First-principles data

HSE06 on r²SCAN geometries predicts that Cl_C at the C core of the vacancy-type Frank partial dislocation in SiC (space group P63mc, #186) (4H polytype, b = 1/4[0001], ξ along ⟨11-20⟩, faulted (0001) plane, lowest-energy core among those searched, 12.3 Å line length per defect) (remark: not checked against measurements) has an ε(0/-1) − E_VBM in the bulk of 2.86 eV.